First-principles data

Crystal & Space group & Functional & Nearest neighbours (Hg–Cl) [Å] & Nearest neighbours (Fr–Cl) [Å] \\
\hline
FrHg5Cl11 & C2/m & r2SCAN+rVV10 & 2.32 & 3.35 \\